Computed values

Q: What does r2SCAN with half a core hole give for an O atom (neighbours In at 2.16 Å (which has 6 O), In at 2.16 Å (6 O), In at 2.22 Å (5 O), In at 2.32 Å (4 O); 3.7 Å from the defect) at an O vacancy (charge 0; the missing O was bonded to 4 In; nearest metals In at 1.7 Å, In at 2.1 Å, In at 2.5 Å, In at 2.6 Å and Ga at 3.8 Å) in indium gallium oxide (amorphous, 1 In per 1 Ga) (remark: such values missed their lab check; a learned potential made the glass; includes a lasting rearrangement of the glass)?
A: The O K-edge NEXAFS onset shift referenced to the same atom without the defect is -0.09 eV and the shift in the center of gravity of the O K-edge absorption relative to the same atom without the defect is -0.02 eV.

Task: estimate the r2SCAN+rVV10 result for tetragonal (P42/nmc) ZrO2 with Fe on 12.5% of the cation sites and compensating vacancies on 3.12% of the O sites (stress-free, one quasi-random Zr28Fe4O62 cell) (remark: the tetragonal cell is distorted, and is tetragonal only on average).
Answer: mean net Bader charge of Fe 1.84 e, mean net Bader charge of Zr 2.69 e and mean net Bader charge of O -1.33 e

Q: What does r2SCAN+rVV10 give for SiH3(NMe2) adsorbed on hydroxylated monoclinic HfO2(-111), with 2.3 terminal OH, 2.3 bridging OH and 2.3 H2O per nm² (coverage 0.76 per nm², intact) (remark: not checked against measurements)?
A: The adsorption energy E_ads (negative = exothermic) is -1.01 eV.

Task: estimate the PBE0-D3(BJ)//ωB97X-D3(BJ) result for the gas-phase dissociative electron attachment e⁻ + TaCl4(SMe) → TaCl4 + SMe⁻ (remark: not checked against measurements).
Answer: reaction threshold energy from thermochemistry at 0 K 1.04 eV

Task: estimate the DLPNO-CCSD(T)/CBS//B3LYP-D4 plus ωB97M-V/SMD solvation with no outer waters and a literature proton hydration energy result for the ionization of aqueous C7H6N2 to C7H5N2⁻ and H⁺ (ligand, in any protonation state: benzimidazole) (remark: the same calculation in ωB97M-V/SMD missed its lab check; the method's mean absolute error on like measurements is 3.2 log units).
Answer: pKa (25 °C) 16.3

Q: What does DD-r2SCAN give for a N_O-N_O pair in α-alumina [R-3c] (in its lowest form at each charge) (remark: the supercell may bias an open shell's anisotropy; not checked against measurements)?
A: The rate of change of the formation energy with equibiaxial tensile strain in (001), charge +2, Fermi level at the top of the valence band is -103 meV/%, the strain sensitivity of the defect formation energy under [100] uniaxial tensile stress, signed minimum over orientations (q = +2, Fermi level at VBM) is -68 meV/% and the maximum strain derivative of the defect formation energy over orientations, uniaxial tension along [100], charge state +2, Fermi level at the VBM is -19 meV/%.

Task: estimate the r2SCAN + T-matrix and Boltzmann transport result for the point defect C_N in beta-silicon nitride (2c (on the threefold axis) N site, neutral, 1 unpaired electron, 1e20 defects/cm³, averaged over directions) (remark: this method missed its lab check; leaves out scattering by the defect's spin or reorientation; this method makes the pure crystal's conductivity far too high).
Answer: lattice thermal conductivity at 300 K with a boundary scattering length of 20 nm 23.5 W/m-K, lattice thermal conductivity at 300 K with a boundary scattering length of 100 nm 59.2 W/m-K and lattice thermal conductivity at 300 K with a boundary scattering length of 1000 nm 124 W/m-K

Task: estimate the r2SCAN meta-GGA result for a Ga atom (bonded to 4 O; 3.89 Å from the defect) at an O vacancy holding one H (charge -1; as H on metal; the missing O was bonded to 1 In, 1 Ga and 1 Zn; nearest metals Zn at 1.8 Å, In at 2.4 Å, Ga at 2.8 Å, In at 2.9 Å and Zn at 3.0 Å) in a-InGaZnO4 at a low density of 5.53 g/cm³ (remark: not checked against measurements; a learned potential made the glass; metals trap two of the electrons, and in HSE06 such forms are almost never as stable as charge +1; includes a lasting rearrangement of the glass; without the cell's charged background, about 0.2 eV higher per unit of positive charge; with the core hole its sign may differ).
Answer: Ga 1s binding energy shift in the initial-state approximation, relative to the Ga mean in the pristine film -0.18 eV and Ga 1s binding energy shift without final-state effects, relative to the same atom in the absence of the defect -0.09 eV

Task: estimate the TASK result for nitrogen vacancy (V_N) in the vicinity of the Al2O3/Al0.25Ga0.75N(0001) interface (6.1 Å into the Al0.25Ga0.75N from interface 2, the N face, (000-1), of Al0.25Ga0.75N against Al2O3, at a site bonded to 1 Al + 3 Ga) (remark: one site in one model; the same calculation in HSE06 missed its lab check).
Answer: effective correlation energy U_eff at charge state +2 -0.17 eV, effective correlation energy U_eff at charge state +1 2.99 eV and effective correlation energy U_eff at charge state 0 0.25 eV

Task: estimate the B2GP-PLYP-D3(BJ)//ωB97X-D3(BJ) result for the gas-phase ion-pair dissociation e⁻ + YCl3(C2H4) → YCl2(C2H4)⁺ + Cl⁻ + e⁻ (remark: not checked against measurements).
Answer: reaction threshold energy from thermochemistry at 0 K 7.91 eV

Q: What does r2SCAN+rVV10//rev-vdW-DF2 give for SiBr3CH3/NbSi2(10-12) (Si-terminated) (remark: the same calculation in rev-vdW-DF2 missed its lab check on binding energies)?
A: The harmonic ΔG_ads at 200 °C, 10 Pa is 0.80 eV, the harmonic ΔG_ads at 300 °C, 10 Pa is 1.05 eV and the harmonic ΔG_ads at 400 °C, 10 Pa is 1.31 eV.

Task: estimate the optB88-vdW//rev-vdW-DF2 result for bond cleavage in MoO(NH)(OH)* yielding MoO2(NH)* and H* on the Mo/N-terminated (001) facet of β-phase Mo2N (remark: this method puts whole depositions too far uphill).
Answer: ΔE_rxn (species adsorbed separately) -0.54 eV

Task: estimate the r2SCAN+rVV10 result for the etch step (*O)Si(OH)3 + HF(g) → *OH + SiF(OH)3(g) (HF breaking the last Si-O back bond; once the site has reacted with 2 H2O) on amorphous SiO2 surface bearing 4.1 OH per square nanometer (at the Si that starts bonded to O at 1.61, O at 1.61, O at 1.63 and O at 1.65 Å, whose 1.63 Å bond breaks, 1.45 nm² cell) (remark: one patch of a glass that a learned potential made; one site of one small amorphous model; the surface is metastable, as it has a lower form).
Answer: highest occupied level of the slab relative to the vacuum level before reaction -8.03 eV, position of the slab's lowest empty level prior to reaction, with the vacuum level set to zero -1.81 eV, top of the slab's occupied states relative to vacuum at the end of the step, with any evolved gas removed -7.97 eV and E_LUMO − E_vac of the slab (after the step, any gaseous product desorbed) -1.53 eV

Task: estimate the HSE06 ΔSCF on r2SCAN geometries result for an O atom (neighbours Ga at 1.98 Å (which has 4 O), In at 2.12 Å (5 O), Zn at 2.15 Å (5 O), In at 2.19 Å (6 O); 3.67 Å from the defect) at interstitial H (charge -1; as H on metal; nearest metals Ga at 1.8 Å, In at 2.0 Å, Zn at 2.5 Å, In at 3.1 Å and Ga at 3.2 Å) in amorphous In-Ga-Zn oxide (In:Ga:Zn = 2:1:1) (remark: not checked against measurements; a learned potential made the glass; usually not the lowest form at this charge; without the cell's charged background, about 0.2 eV higher per unit of positive charge).
Answer: O 1s core-level shift (CLS) from the mean O binding energy in the pristine film -0.01 eV

Task: estimate the PBEsol on rescaled r2SCAN geometries result for an unsupported nanowire of diameter 0.43 nm with its axis along [010], made of NiSi (nickel monosilicide) [Pnma] (4 atoms per repeat, as Ni2Si2) (remark: not checked against measurements).
Answer: energy per atom relative to the bulk crystal at 0 K 1.663 eV atom⁻¹ and energy relative to bulk, normalised to the nominal surface area (T = 0 K) 2.40 J m⁻²

Task: estimate the RPBE result for interfacial N at coincident Mo(110)/Ti(0001) (one solute atom per 1.05 nm², matched at 15:14 surface cells, rotated by 0.4°, Ti strained by 1.4% and -0.6%) (remark: not checked against measurements; an idealized interface, with no sites tried inside the Ti; the partner has distorted).
Answer: E_seg,min (from a bulk Mo interstitial site, negative if bound) -3.44 eV